Crystal & Space group & System & Method & Remark & Solute–vacancy binding energy (positive = attractive) [eV] \\
\hline
Ti3SiC2 & P63/mmc & Ga migration by the vacancy mechanism, on Si's site, paired with a vacancy of Si & RPBE on r2SCAN geometries & not checked against measurements & -0.01 \\
Ta$_{2}$C & P$\bar{3}$m1, #164 & Sn diffusion via vacancies, substituting for Ta, as a complex with a vacant Ta site & r2SCAN meta-GGA & not checked against measurements & 1.41 \\